First-principles data

## gaseous ZrCp2, name: bis(cyclopentadienyl)zirconium
ωB97X-D3(BJ) results
ZPVE: 4.584 eV

## gaseous Zr(SiCl3)Cl3, name: trichloro(trichlorosilyl)zirconium
ωB97X-D3(BJ) results
ZPVE: 0.269 eV
lowest vibrational frequency in the harmonic approximation: 20 cm⁻¹
highest vibrational frequency in the harmonic approximation: 585 cm⁻¹

## gaseous WOCl2⁺, doublet, cation of: dichlorooxotungsten
ωB97X-D3(BJ) results
ZPVE: 0.161 eV

## gaseous RuCl2(CO)2, name: dicarbonyldichlororuthenium
ωB97X-D3(BJ) results
ZPVE: 0.542 eV
lowest vibrational frequency in the harmonic approximation: 60 cm⁻¹
highest vibrational frequency in the harmonic approximation: 2206 cm⁻¹

## gaseous La(SiH3)Cl2⁺, doublet, cation of: dichloro(silyl)lanthanum
ωB97X-D3(BJ) results
ZPVE: 0.679 eV
highest vibrational frequency in the harmonic approximation: 2299 cm⁻¹

## gaseous SiH(OSiH3), name: hydrido(siloxo)silicon
ωB97X-D3(BJ) results
ZPVE: 1.005 eV
lowest vibrational frequency in the harmonic approximation: 56 cm⁻¹
highest vibrational frequency in the harmonic approximation: 2268 cm⁻¹

## gaseous Ir(CNMe)⁻, singlet, anion of: (methyl isocyanide)iridium
ωB97X-D3(BJ) results
ZPVE: 1.273 eV
lowest vibrational frequency in the harmonic approximation: 59 cm⁻¹
highest vibrational frequency in the harmonic approximation: 3066 cm⁻¹

## gaseous RhF(CO)2⁻, doublet, anion of: dicarbonylfluororhodium
ωB97X-D3(BJ) results
ZPVE: 0.451 eV
lowest vibrational frequency in the harmonic approximation: 51 cm⁻¹
highest vibrational frequency in the harmonic approximation: 2017 cm⁻¹

## gaseous Se(NEtMe)(OH)⁺, doublet, cation of: (ethylmethylamido)(hydroxo)selenium
ωB97X-D3(BJ) results
remark: the ion is at best metastable
ZPVE: 3.418 eV

## gaseous Ni(MeCp)(allyl)⁺, doublet, rearranged, cation of: (allyl)(methylcyclopentadienyl)nickel
ωB97X-D3(BJ) results
ZPVE: 5.073 eV

## gaseous InMe3(NHMe2)⁺, doublet, cation of: (dimethylamine)trimethylindium
ωB97X-D3(BJ) results
ZPVE: 5.468 eV

## gaseous CrBr2⁺, quartet, cation of: chromium dibromide
ωB97X-D3(BJ) results
ZPVE: 0.052 eV